harmonic transition-state theory on RPBE//rev-vdW-DF2 run on decomposition of adsorbed Ir(Me-amd)(CO)2 into Ir(CH3NC(CH3)NCH2)(CO)2* plus H* on iridium ((111) facet) preloaded with 7.4 O per square nanometre, 1.61 nm² cell, Me-amd: N,N'-dimethylacetamidinate (remark: may be too fast, as any rise to the separated fragments isn't counted) finished: log10 of the reactive uptake coefficient at 300 °C, excluding site blocking by the layer = -16.0
harmonic transition-state theory on RPBE//rev-vdW-DF2 run on reaction Ru(cymene)(tmm)* → Ru(cymene)* + tmm* on Ru(0001) precovered with 1.9 tmm per nm², 1.59 nm² cell, cymene: p-cymene, tmm: trimethylenemethane (remark: only an estimate, as no saddle converged; may be too fast, as any rise to the separated fragments isn't counted) finished: log10 of the reactive uptake coefficient at 300 °C, excluding site blocking by the layer = -38.2
harmonic transition-state theory on r²SCAN+rVV10//rev-vdW-DF2 run on reaction MoHCp(CO)3* → MoH(cyclo[CCHCHCHCH])(CO)3* + H* on Mo(110) precovered with 9.1 CO per nm², in-plane cell area 1.75 nm² (remark: the same calculation in rev-vdW-DF2 missed its lab check on clean surfaces' barriers; the barrier may be too high, as the path starts above the reactants' lowest state; a lower path, on which other bonds change too, may exist; any barrier to entering the layer is left out; may be too fast, as any rise to the separated fragments isn't counted) finished: log10 of the reactive uptake coefficient at 300 °C, excluding site blocking by the layer = 0.0
harmonic transition-state theory on optB88-vdW//rev-vdW-DF2 run on the reaction CH3OH* → CH3O* + H* on Rh(111) precovered with 1.3 hfac per nm², 1.57 nm² cell, hfac: hexafluoroacetylacetonate (remark: the same calculation in rev-vdW-DF2 missed its lab check on clean surfaces' barriers; the barrier may be too high, as the path starts above the reactants' lowest state; any barrier to entering the layer is left out) finished: log10 of the reactive uptake coefficient at 300 °C, excluding site blocking by the layer = -2.9